Relaxed structures from a DFT study of Pt(MeCp)Me3 adsorbed on bare bixbyite In2O3(111)

They can include metastable forms and reference structures, such as a clean host or a free molecule. Learned potentials proposed many of the starting structures, and made any amorphous part.

A slab (C9H16In48O72Pt), relaxed in r2SCAN+rVV10 with the first 40 atoms held:
146
Lattice="14.3236 0 0 -7.1618 12.4046 0 0 0 29" pbc="T T F"
O -0.072 6.263 5
O 1.769 9.211 5
O -1.705 9.331 5
O 3.417 6.011 5.369
O -3.668 6.436 5.37
O 0.243 12.359 5.369
O 10.505 0.03 5.508
O 8.788 2.981 5.468
O 1.933 3.287 5.507
O 5.347 3.3 5.468
O 7.343 6.12 5.468
O 9.039 9.083 5.508
In -0.003 8.268 5.784
In 6.966 1.944 5.857
In 9.152 5.06 5.857
In 5.36 5.396 5.857
In -1.804 5.543 5.966
In 3.259 8.071 5.965
In -1.462 11.191 5.966
In 10.611 2.016 6.104
In 3.6 2.203 6.105
In 1.517 5.307 6.093
In 7.268 8.181 6.105
In -3.327 8.433 6.094
In 1.802 11.065 6.093
In 0.326 2.225 6.333
In -5.4 11.005 6.333
In 5.066 11.575 6.333
O 1.904 0.682 6.372
O 12.775 1.308 6.37
O 6.798 10.41 6.373
O 5.116 0.781 6.595
O 11.085 4.04 6.595
O 5.277 7.579 6.595
O -0.346 4.232 6.854
O 3.665 9.989 6.854
O -3.326 10.585 6.854
O 1.596 7.308 7.069
O -1.633 7.364 7.07
O 0.03 10.133 7.069
O 7.221 2.201 7.964
O 5.447 5.041 7.966
O 8.806 5.154 7.967
O 10.515 1.817 8.242
O 3.479 2.384 8.24
O 7.483 8.201 8.247
O 1.928 4.87 8.388
O -3.911 8.299 8.394
O 1.978 11.64 8.401
O 0.308 1.981 8.487
O -5.596 11.135 8.491
O 5.277 11.672 8.482
In 5.36 1.292 8.744
In 5.594 7.101 8.738
In 2.066 0.826 8.764
In 12.573 1.366 8.787
In 10.532 3.992 8.754
In 6.847 10.212 8.775
In -0.004 4.142 8.978
In 7.16 4.135 8.978
In -3.57 10.329 8.97
In 3.569 10.341 8.974
In 1.744 6.921 9.116
In -2.044 7.43 9.116
In 0.293 10.456 9.118
In 8.699 1.156 9.179
In 3.792 4.28 9.195
In 8.971 6.965 9.185
O -0.302 6.288 9.523
O 1.888 9.014 9.543
O -1.576 9.524 9.535
O -1.934 3.379 9.613
O 5.177 9.02 9.572
O -3.241 12.371 9.577
O 6.814 0.056 9.734
O 10.86 5.878 9.734
O 3.799 6.462 9.742
O 5.519 3.107 10.005
O 8.869 3.23 10.007
O 7.088 6.071 10.004
O 1.684 0.897 10.852
O 12.686 0.912 10.871
O 7.082 10.545 10.893
O 0.334 4.019 11.118
O -3.877 10.149 11.138
O 3.601 10.688 11.18
O 9.012 0.707 11.328
O 9.187 7.477 11.346
O 3.245 4.205 11.36
In -0.327 6.046 11.658
O 1.551 6.957 11.654
O -1.927 7.577 11.65
In 2.073 9.095 11.678
In 5.351 9.46 11.732
In -1.757 9.648 11.668
O 0.364 10.283 11.651
In -3.77 12.271 11.78
In 0.039 0.053 11.917
In 7.037 0.082 11.865
In 10.977 0.243 11.914
In -1.538 2.973 11.852
In 10.728 6.064 11.864
In 3.683 6.233 11.871
In 8.621 9.448 11.927
In 1.806 2.742 11.98
In 8.94 2.889 12.103
In 5.179 3.211 12.1
In 7.352 6.292 12.097
O 6.972 2.136 12.531
O -1.932 4.963 12.482
O 8.983 4.974 12.532
O 5.52 5.293 12.526
O 3.817 8.234 12.488
O -1.901 11.573 12.507
O 3.656 1.821 12.607
O 10.9 2.231 12.63
O 6.929 8.324 12.622
O 0.059 1.937 12.929
O -5.573 11.338 13.034
O 5.455 11.544 13.084
H 6.8 9.521 14.429
C 5.702 11.547 14.47
H 2.917 0.906 14.55
H -3.432 10.909 14.668
H 6.468 12.363 14.689
C 6.192 10.22 15.008
H 1.349 1.529 15.148
Pt -5.911 11.416 15.167
H 11.184 0.425 15.308
C 2.158 0.816 15.326
C 4.564 11.894 15.382
H -4.245 9.537 15.503
C -4.09 10.621 15.489
C 5.443 9.905 16.088
H 2.59 0.937 16.318
C 4.455 10.953 16.346
H -3.679 10.949 16.442
H 5.533 9.003 16.682
C -6.259 11.45 17.174
H 7.111 11.951 17.365
H 2.928 10.003 17.492
C 3.512 10.927 17.496
H 2.826 11.771 17.47
H 8.001 10.427 17.552
H -5.473 11.974 17.72
H 4.055 10.952 18.444
